| Formula | Method | Remark | Result |
|---|---|---|---|
| film of CsCl(110) (Pm3̄m) on BaSrTi₂O₆(100) (I4mm) [perovskite (110)] | r²SCAN+rVV10 with HSE06 band edges | - | valence offset (film less substrate) -0.45 eV; conduction offset (film less substrate) 2.83 eV |
| P-4m2 AlInAs2(100) [zincblende (110)] on I-42d CuAlTe2(110) | r²SCAN+rVV10 | not checked against measurements | valence offset (film less substrate) -0.44 eV; conduction offset (film less substrate) -0.87 eV |
| crystalline Cu3Ni on amorphous ZrO2 with 2 O/nm² between them | r²SCAN | a learned potential made the glass | work function of the parted electrode 5.816 eV; unrelaxed work of separation 2.224 J/m² |
| TiN/Si junction with (111) planes parallel to the interface on both sides | r²SCAN | an idealized interface; this method failed its lab check | electron barrier 0.13 eV; hole barrier 0.65 eV |
| NaTaO3/La0.5Bi0.5AlO3 on La0.5Bi0.5AlO3(001) | a dielectric-dependent hybrid + spin-orbit coupling | this method failed a lab check: barrier for electrons | electron barrier from the first layer into the second 0.241 eV |
| Pt(111) on Mg2SiO4(100) (olivine structure) | r²SCAN+rVV10 | - | spacing 2.15 Å |
| interface of LaLuO₃ with PbZrO₃ on PbZrO₃(001) | a dielectric-dependent hybrid + spin-orbit coupling | this method failed a lab check: barrier for electrons | electron barrier from the first layer into the second -2.719 eV |
| interface of GaAs with In₀.₅Ga₀.₅As₀.₁₂₅P₀.₈₇₅ on GaAs(001) | HSE06 + spin-orbit coupling | - | electron barrier from the first layer into the second 0.118 eV; hole barrier from the first layer into the second 0.361 eV; computed first layer's gap 1.304 eV; computed second layer's gap 1.783 eV |